First-principles data

(001) cubic BaSnF6 surface [Fm-3m], 4.5 Å thick film; r²SCAN; valence band maximum below the vacuum level: 8.86 eV
Hf2PtS3Se3, nanosheet; TM; valence band maximum below the vacuum level: 5.75 eV
(10-10) trigonal Pb2SnS2Se surface [P-3m1], 10.9 Å thick film; HSE; valence band maximum below the vacuum level: 4.98 eV
InGaSTe, neutral Te-on-S antisite in a sheet, 36-atom host supercell; r²SCAN (remark: doubtful); valence band maximum below the vacuum level: 6.21 eV
(11-20) rhombohedral InGa2B2Sb5 surface [R3m], 4.1 Å thick film; optPBE-vdW; valence band maximum below the vacuum level: 5.16 eV
(001) monoclinic MgSnSi2O6 surface [C2/c], 5.1 Å thick film; rev-vdW-DF2; valence band maximum below the vacuum level: 6.96 eV
YNiF5 [C2/c], (100) surface, 8.1 Å film; LDA+U (remark: not the ground state); valence band maximum below the vacuum level: 8.21 eV
WTi2SiC4 [P3m1], (11-20) surface, 4.8 Å film; HSE (remark: doubtful: this k-mesh is coarse for a metal); valence band maximum below the vacuum level: 4.29 eV
(001) cubic PbTe2 surface [Pa-3], 11.4 Å thick film; GGA-PBEsol; valence band maximum below the vacuum level: 4.21 eV
(110) cubic Cs2SiH6 surface [Fm-3m], 11.8 Å thick film; r²SCAN; valence band maximum below the vacuum level: 4.47 eV
(100) tetragonal RbLi2F3 surface [I4/mmm], 5.8 Å thick film; WC; valence band maximum below the vacuum level: 6.61 eV
Mo3S5Te, neutral S vacancy (site 4 of 5) in a sheet, 27-atom cell; HSE (remark: doubtful); valence band maximum below the vacuum level: 5.63 eV
orthorhombic MoSTe [Pmmn], nanosheet, number of layers: 2; DFT-LDA; valence band maximum below the vacuum level: 5.27 eV
(0001) hexagonal NiSe surface [P6_3/m], 3.7 Å thick film; GAM; valence band maximum below the vacuum level: 4.99 eV
(100) monoclinic Ga5P3As2 surface [C2], 4.4 Å thick film; HSE06@PBE; valence band maximum below the vacuum level: 5.01 eV
(11-20) rhombohedral K4CdBi2 surface [R-3m], 9.1 Å thick film; GGA-PBEsol; valence band maximum below the vacuum level: 3.10 eV
(110) tetragonal HfTe4 surface [P4/mcc], 9.2 Å thick film; r2SCAN+rVV10; valence band maximum below the vacuum level: 4.96 eV
(110) tetragonal NaAlSe2 surface [I-42d], 7.0 Å thick film; PBEsol+D3; valence band maximum below the vacuum level: 5.26 eV
BaMgF4 [Cmc21], (010) surface, 14.6 Å film; GGA-PBEsol; valence band maximum below the vacuum level: 8.03 eV
monoclinic Ga2Te5 [C2/m], nanosheet, 1-layer-thick film; rVV10; valence band maximum below the vacuum level: 5.06 eV
(11-20) trigonal InAl3As4 surface [P3m1], 4.1 Å thick film; r²SCAN; valence band maximum below the vacuum level: 5.86 eV
monoclinic Bi2Sb4S4Te5 [Cm], nanosheet, 1-layer-thick film; optPBE-vdW; valence band maximum below the vacuum level: 5.37 eV
Na5GaGe2 [P21/m], (100) surface, 11.1 Å film; HSE; valence band maximum below the vacuum level: 2.58 eV
HfSe3, nanosheet; DFT-LDA; valence band maximum below the vacuum level: 5.53 eV